WSTe [No. 164], two-dimensional crystal, 3 layers by PW91 (remark: doubtful) → E_vac − E_VBM 3.69 eV
monoclinic HfO2 [P21/c], (001) surface, 7.9 Å film by DFT-PBE → E_vac − E_VBM 7.18 eV
yttrium tantalum oxide (YTaO4) [No. 13], (010) slab, 16.1 Å film by PBE0@PBE → E_vac − E_VBM 9.22 eV
Ge2N2O [No. 36], (010) slab, 8.8 Å film by WC → E_vac − E_VBM 6.55 eV
ZnGeN2 [No. 160], (11-20) slab, 8.0 Å film by DFT (LDA) → E_vac − E_VBM 5.78 eV
indium telluride (InTe) [No. 160], two-dimensional crystal, 3 layers by PBE+D3(BJ) (remark: doubtful) → E_vac − E_VBM 4.80 eV
B4N3P [No. 8], (010) slab, 6.8 Å film by LAK → E_vac − E_VBM 5.92 eV
InGa3AlP5 [R3m], (11-20) surface, 5.9 Å film by DFT-PBEsol → E_vac − E_VBM 5.45 eV